{"compound": "thortveitite-type indium disilicate", "system": "-4.5% (010) biaxial strain, out-of-plane dimension fixed", "method": "PBEsol", "computed smallest direct gap [eV]": 3.437}
{"compound": "CaPbSn2O6", "space_group": "Pmm2", "method": "r2SCAN", "energy relative to the P4/mmm structure [meV/atom]": -18.19}
{"compound": "Hf2Co3Ga", "space_group": "R-3m, no. 166", "method": "MACE-MPA-0 (machine-learned potential)", "elastic constant C44 [GPa]": 54.09, "Poisson's ratio (Hill average)": 0.335, "longitudinal speed of sound in a polycrystal [km/s]": 4.710, "transverse speed of sound in a polycrystal [km/s]": 2.344, "elastic Debye temperature [K]": 324.5}
{"compound": "Sr2ZnO2I2", "space_group": "C2/m, no. 12", "method": "LDA", "elastic Debye temperature [K]": 239.3}
{"compound": "Ti6MoAl5", "space_group": "Cmmm, no. 65", "method": "EAM (force field)", "lowest optical phonon at the zone centre (negative if imaginary) [cm⁻¹]": 20.38}
{"compound": "W2MoRh", "space_group": "R-3m, no. 166", "method": "BEEF-vdW", "density of states within about 0.2 eV of the Fermi level [states/eV per atom]": 1.130, "mean Fermi velocity [10⁵ m/s]": 3.807}
{"compound": "BaRhBiO6", "space_group": "P-31c, no. 163", "method": "r2SCAN", "volume [Å³ per atom]": 16.2}
{"compound": "TaRu2Al5", "space_group": "I4/mmm", "method": "MACE-MPA-0 (machine-learned potential)", "remark": "without LO-TO splitting", "highest zone-center phonon [cm⁻¹]": 348}
{"compound": "MgSn2PbTe4", "space_group": "P2/m", "system": "on the lattice of MgSn2CdTe4", "method": "PET-MAD-S 1.6 (machine-learned potential)", "shear modulus (Hill average) [GPa]": 25.43, "Young's modulus (Hill average) [GPa]": 65.44, "Poisson's ratio (Hill average)": 0.287, "longitudinal speed of sound in a polycrystal [km/s]": 3.537, "transverse speed of sound in a polycrystal [km/s]": 1.934, "elastic Debye temperature [K]": 206.9}
{"compound": "PbGe3C", "space_group": "Imm2, no. 44", "system": "cell parameters taken from SnGe3C", "method": "PBEsol", "computed band gap [eV]": 0.00}
{"compound": "NiZn2O4", "space_group": "Imma, no. 74", "system": "ε_biax = -1.5% in the (010) plane", "method": "r2SCAN", "energy relative to the unstrained cell [meV/atom]": 4.675, "mean in-plane stress, positive in tension [GPa]": -4.758}
{"compound": "CsCrSb2S7", "space_group": "C2, no. 5", "system": "++− spin pattern", "method": "PBEsol", "magnetic moment [μB per atom]": 0.09}